First-principles data

rhombohedral AlPd<sub>6</sub>La<sub>2</sub> [R-3m, #166] was studied in PBEsol, where its density of states within about 0.2 eV of the Fermi level equals 0.335 states/eV per atom. Within r2SCAN-L, a (100)-oriented film of Ga<sub>2</sub>Nb<sub>2</sub>Ti (thickness ≈ 14 Å, indices referred to the ordered cell) (remark: doubtful: the cells may be in different spin or electronic states, so their differences needn't come from the stated change) is found to have a density of states within about 0.2 eV of the Fermi level of 0.968 states/eV per atom. tetragonal AgPdSc<sub>2</sub> [P4/mmm, #123] was studied in vdW-DF3-opt2, where its density of states within about 0.2 eV of the Fermi level equals 0.866 states/eV per atom and its mean Fermi velocity equals 4.413 10⁵ m/s. rhombohedral AlPdSrBa (11-20) [R3m, #160] (6.6 Å thick layer) was studied in v2-sregTM, where its density of states within about 0.2 eV of the Fermi level equals 0.973 states/eV per atom. Within r2SCAN, monoclinic AgAu<sub>2</sub>Pd<sub>6</sub> (100) [C2/m, #12] (8.4 Å thick layer) is found to have a density of states within about 0.2 eV of the Fermi level of 1.300 states/eV per atom. Within r2SCAN, orthorhombic InCaSrN (110) [Cmcm, #63] (10.6 Å thick layer) is found to have a density of states within about 0.2 eV of the Fermi level of 0.317 states/eV per atom. Within PBEsol, the (010) surface of Ti3Ir2CuGaAl2 [Amm2] (18.6 Å film) is found to have a density of states within about 0.2 eV of the Fermi level of 0.611 states/eV per atom. An ultrathin sheet of trigonal V<sub>2</sub>CS<sub>2</sub> [P-3m1, #164] (thickness of 2 layers) was studied in HSE06+D3(BJ), where its density of states within about 0.2 eV of the Fermi level equals 0.249 states/eV per atom. A (10-10)-oriented film of La<sub>2</sub>CaTe<sub>3</sub> (approximately 12 Å thick, {211} in cubic notation) was studied in MS1, where its density of states within about 0.2 eV of the Fermi level equals 0.710 states/eV per atom. Within vdW-DF3-opt1, tetragonal CuCo<sub>2</sub>Ti<sub>2</sub> [P4/mbm, #127] is found to have a density of states within about 0.2 eV of the Fermi level of 0.842 states/eV per atom. rhombohedral GaMg<sub>2</sub> (10-10) [R32, #155] (4.6 Å thick layer) was studied in PBEsol (remark: doubtful), where its density of states within about 0.2 eV of the Fermi level equals 0.481 states/eV per atom. TiAs2-type HfSb<sub>2</sub> (010) (3.7 Å thick layer) was studied in r2SCAN (remark: doubtful), where its density of states within about 0.2 eV of the Fermi level equals 0.808 states/eV per atom. Within SCAN+rVV10, the (100) surface of CaAgCuSi2 [I-4m2] (8.2 Å film) is found to have a density of states within about 0.2 eV of the Fermi level of 0.326 states/eV per atom. monoclinic In<sub>2</sub>Zn<sub>4</sub>Zr<sub>3</sub> (110) [C2/m, #12] (7.9 Å thick layer) was studied in LDA, where its density of states within about 0.2 eV of the Fermi level equals 0.928 states/eV per atom. orthorhombic Al<sub>4</sub>FeY (001) [Pmma, #51] (20.0 Å thick layer) was studied in mBEEF, where its density of states within about 0.2 eV of the Fermi level equals 0.492 states/eV per atom. monoclinic Pd<sub>7</sub>Pt<sub>3</sub> (100) [C2/m, #12] (20.6 Å thick layer) was studied in r2SCAN+SOC, where its density of states within about 0.2 eV of the Fermi level equals 1.672 states/eV per atom.